Within a mean-field microkinetic model on RPBE//rev-vdW-DF2 (worse than guessing on published processes), MoCl5/(CH3)2NNH2 thermal ALD of Mo2N on Mo/N-terminated β-Mo2N(001) (doses: 10 Pa for 2 s then 100 Pa for 10 s, with 5 s purges) (remark: this model missed its lab check; the model lacks some of a nitride's states, so a lack of growth may be false; no growth of Mo2N; that may be false, as this functional puts deposition too far uphill) is found to have a net Mo growth per cycle at 400 °C of -0.016 atoms/nm² and a net N growth per cycle at 400 °C of 0.00 atoms/nm².
thermal atomic layer deposition of Mo on Mo(111) from MoOCl4 and SiH4, with MoOCl4 dosed first (doses: 10 Pa for 2 s then 100 Pa for 10 s, with 5 s purges) was studied in a mean-field microkinetic model on rev-vdW-DF2 (worse than guessing on published processes) (remark: this model missed its lab check; some by-products' volatility is assumed; etching; that may be false, as this functional puts deposition too far uphill), where its net Mo growth per cycle at 300 °C equals -0.77 atoms/nm² and its net Mo growth per cycle at 400 °C equals -7.0 atoms/nm².